{"compound": "Tm3Cu4Ga4(121) surface", "space_group": "Immm", "method": "r2SCAN", "remark": "on (121), nearest to Cu and Ga", "NH3 dissociated-state energy with the fragments next to each other (r2SCAN meta-GGA) [eV]": -1.71}